Computed values

Q: What does HSE06+D3(BJ) give for hafnium replacing niobium (site 3 of 3) in 4H-NbSe2 (space group #187) (1 in 12)?
A: The density of states within about 0.4 eV of the Fermi energy is 0.592 states/eV per atom.

Q: What does DFT-PBEsol give for Cd substituting for Al in Sr3Ga2Al2 (space group C2/m) (1 in 8)?
A: The density of states within about 0.4 eV of the Fermi energy is 0.700 states/eV per atom.

Q: What does r2SCAN+D3(BJ)-ATM give for a neutral In vacancy in Cu7In (space group Fm-3m) (32-atom cell)?
A: The density of states within about 0.4 eV of the Fermi energy is 0.283 states/eV per atom.

Q: What does DFT-r2SCAN give for MgZrPdCu (space group F-43m)?
A: The density of states within about 0.4 eV of the Fermi energy is 0.630 states/eV per atom.

Task: estimate the DFT-r2SCAN result for Zr2Ti2VN5 (space group I4mm).
Answer: density of states within about 0.4 eV of the Fermi energy 0.511 states/eV per atom

Task: estimate the DFT-HSE06 result for a substitutional vanadium atom in face-centered cubic Rh (12.5% V).
Answer: density of states within about 0.4 eV of the Fermi energy 0.753 states/eV per atom

Q: What does SCAN give for titanium replacing hafnium (next to 4 C and 2 N) in Hf2NbCN2 (space group #107) (1 in 10)?
A: The density of states within about 0.4 eV of the Fermi energy is 0.302 states/eV per atom.

Q: What does r2SCAN+SOC give for Mo15SiSb11 (space group #8)?
A: The density of states within about 0.4 eV of the Fermi energy is 0.544 states/eV per atom.

Q: What does DFT (LDA) give for Ni3CuAl4 (space group Pmmm)?
A: The density of states within about 0.4 eV of the Fermi energy is 0.336 states/eV per atom.

Task: estimate the DFT (LDA) result for Sn3S2SeTe3 (space group #146).
Answer: density of states within about 0.4 eV of the Fermi energy 0.347 states/eV per atom

Task: estimate the DFT-r2SCAN result for V substituting for Ta (site 2 of 3) in Ta5Nb2C7 (space group R-3m) (20% V).
Answer: density of states within about 0.4 eV of the Fermi energy 0.350 states/eV per atom

Q: What does DFT-PBEsol give for gallium replacing gold in purple plague (AuAl2) (space group #225) (7.69% Ga)?
A: The density of states within about 0.4 eV of the Fermi energy is 0.268 states/eV per atom.